Calculated properties

## AlC2Nb2W (P63mc), In-on-Al substitution, on 1 of 8 sublattice sites
DFT-HSE06 results
substitution energy E_sub: 0.68 eV

## MgCu2SnTe4 (I-42m)
DFT-r2SCAN results
calculated widest DOS gap near the Fermi level E_F: 0.395 eV
calculated ε(lowest unoccupied) − ε(highest occupied): 0.382 eV

## ordered Sn0.375Ge0.625Se (Cm)
r²SCAN+rVV10 results
remark: doubtful
electron effective mass m*: 0.23 m_e

## MnFe2Al (Fm-3m), Zn substituting for Mn, 1 in 8
DFT-r2SCAN results
remark: not the ground state
density of states within about 0.4 eV of the Fermi energy: 0.930 states/eV per atom
largest single-site spin moment (m_max): 2.841 μ_B

## AuCo3Sn2 (10-10) (P-3m1), 7.5 Å thick
DFT-HSE06 results
density of states within about 0.2 eV of the Fermi energy: 0.190 states/eV per atom
spin polarisation in the vicinity of the Fermi level: 36.57 %
largest single-site spin moment (m_max): 2.308 μ_B

## Cr3Hf2N7Ti2 (R3m), C-on-N substitution (site 6 of 7), x_C = 4.76%
r²SCAN+rVV10 results
remark: doubtful
density of states within about 0.4 eV of the Fermi energy: 0.268 states/eV per atom
spin polarisation in the vicinity of the Fermi level: -28.60 %
total spin moment per cell: 19.8 μ_B
largest single-site spin moment (m_max): 2.354 μ_B

## AuBa2Ca (P4/mmm), neutral Ca vacancy defect, vs. pure elements, 32 atoms/cell
DFT-HSE06 results
remark: doubtful: it includes the strain energy of another functional's geometry
energy of formation: 0.80 eV

## Ga4Pd3Pt (R3), Co-on-Pd substitution, on 1 of 12 sublattice sites
DFT-PBEsol results
density of states within about 0.4 eV of the Fermi energy: 0.343 states/eV per atom

## CoF6LiMgNa (R3)
CAM-B3LYP results
bulk elastic modulus: 81 GPa

## CaCdCu4O6 (Pmm2)
DFT-r2SCAN results
mean separation ⟨d⟩ between cadmium and its 6 closest neighbors: 2.363 Å

## Pb7Se6Te (100) (C2/m), 13.6 Å thick
r²SCAN+SOC results
conduction band minimum below the vacuum level: 3.95 eV

## Al2CaPt (R3m)
DFT-PBEsol results
atomic volume: 21.0 A^3/atom